{"formula": "bare β-Si3N4(0001)", "case": "band of the N-C stretch of CH3 bonded to N (mixed with the N-C stretch of CH2 bonded to C and N; the higher in wavenumber of 2 such; one mode per cell) at the reacting site after the step Hf(NEtMe)4 → Hf(NEtMe)3* + NEtMe*, 1.5 nm² cell", "xc": "DFT (PBEsol)", "remark": "not checked against measurements; the product may have lower forms", "infrared intensity (per cell, field normal to the surface) [km/mol]": 15}
{"formula": "p(2×2)-O on Ir(111) at a quarter monolayer in fcc hollows", "case": "band of the antisymmetric Ru-C stretch of CH bonded to two C and Ru (mixed with the skeletal bend at C bonded to three C and Ru; skeletal bend at CH bonded to two C and Ru; the lower in wavenumber of 2 such; one mode per cell) at the reacting site after the step Ru(EtCp)2 → C14H17Ru* + H* (Ru(EtCp)2 dissociates at a C-H bond of an ethyl's CH3), 1.0 nm² per periodic cell", "xc": "DFT (PBEsol)", "remark": "not checked against measurements; the product may have lower forms", "infrared intensity (per cell, field normal to the surface) [km/mol]": 0.0}
{"formula": "hydroxylated m-HfO2(001) with 7.6 bridging OH/nm²", "case": "band of the O-H stretch of OH bonded to two Hf (one mode per cell) at the reacting site after the step O-H* + MoO2Cl2 → O-MoO2Cl* + HCl, 1.1 nm² per periodic cell", "xc": "rev-vdW-DF2", "remark": "not checked against measurements; the product may have lower forms", "infrared intensity (per cell, field normal to the surface) [km/mol]": 28}
{"formula": "SiO2(101) (α-cristobalite, 4.9 single silanols/nm²)", "case": "band of the bend of OH bonded to Si (mixed with the motion of the slab's own bonds; the lower in wavenumber of 2 such; 2 modes per cell) at the reacting site after the step O-SiMe3* + ZrCl4 → O-ZrCl3* + SiMe3Cl (earlier: SiMe3(NMe2) binds at O-H and loses NMe2 as HNMe2), 1.6 nm² per periodic cell", "xc": "DFT (PBEsol)", "remark": "not checked against measurements; the product may have lower forms; less sure, as it couples to atoms that were held", "infrared intensity (per cell, field normal to the surface) [km/mol]": 100}
{"formula": "hydroxyl-terminated α-Al2O3(0001) (15.3 μ-OH/nm²)", "case": "band of the O-H stretch of hydrogen-bonded OH bonded to two Al (the lower in wavenumber of 2 such; one mode per cell) at the reacting site after the step O-H* + Si(nPr)Cl3 → O-Si(nPr)Cl2* + HCl, 1.4 nm² per periodic cell", "xc": "DFT (PBEsol)", "remark": "not checked against measurements; the product may have lower forms", "infrared intensity (per cell, field normal to the surface) [km/mol]": 0.1}
{"formula": "(110) surface of GaAs with one OH group bonded to each outermost gallium and one hydrogen atom to each outermost arsenic", "case": "band of the umbrella of CH3 bonded to Si (3 modes per cell) at the reacting site after the step O-H* + SiMe3(NMe2) → O-SiMe3* + HNMe2, 1.4 nm² per periodic cell", "xc": "DFT (PBEsol)", "remark": "not checked against measurements; the product may have lower forms; rough, from few k-points", "infrared intensity (per cell, summed over both in-plane directions) [km/mol]": 110}
{"formula": "Si(111) surface with all other sites capped by H", "case": "band of the bend of SiH bonded to two Cl and Si (2 modes per cell) at the reacting site after the step SiHCl3(g) → SiHCl2* + Cl* (at two neighbouring top atoms (bare Si and bare Si)), 1.2 nm² per periodic cell", "xc": "DFT (PBEsol)", "remark": "not checked against measurements; the product may have lower forms; rough, from few k-points", "infrared intensity (per cell, summed over both in-plane directions) [km/mol]": 93}
{"formula": "clean Mo(110)", "case": "band of the scissor of CH2 bonded to C and three Mo (one mode per cell) at the reacting site before the step Et* → CH2=CH2* + H* (earlier: Et is adsorbed alone), 1.1 nm² per periodic cell", "xc": "r2SCAN+rVV10", "remark": "not checked against measurements", "infrared intensity (per cell, field normal to the surface) [km/mol]": 1.1}
{"formula": "amorphous InGaZnO4 with 6.9 OH per nm²", "case": "band of the Si-H stretch of SiH3 bonded to O (the 3rd highest in wavenumber of 3 such; one mode per cell) at the reacting site after the step O-H* + SiH3(NiPr2) → O-SiH3* + HNiPr2, 1.2 nm² cell", "xc": "DFT (PBEsol)", "remark": "not checked against measurements; one small patch, and a learned potential made the glass; the product may have lower forms", "infrared intensity (per cell, field normal to the surface) [km/mol]": 0.3}